DFT results

Compound; Space group; Case; Method; Result
monoclinic YbAu4; C2/m; Au-site Cd, on 1 of 24 sublattice sites; HSE06; density of states within about 0.4 eV of the Fermi level 0.376 states/eV per atom
SrZn2; P63/mmc; -; BEEF-vdW; density of states within about 0.4 eV of the Fermi level 0.541 states/eV per atom
cubic TaRhCu4; F-43m; Cu-site Pd, 6.25% Pd substitution; r2SCAN; density of states within about 0.4 eV of the Fermi level 0.433 states/eV per atom
orthorhombic Ga5PAs3Sb; Imm2; -; LDA; hole mass (harmonic mean over directions) 0.069 m_e